Simulation summary

[LAK on r²SCAN geometries] a-InGaZnO4 model prepared by cooling at 3 K/ps, O atom (bonded to 1 In, 1 Ga and 2 Zn at 1.85 to 2.14 Å), no defects, quench #3 (remark: such values missed their lab check; a learned potential made the glass; the sign means little, as η is near 1): ¹⁷O C_Q = 2.15 MHz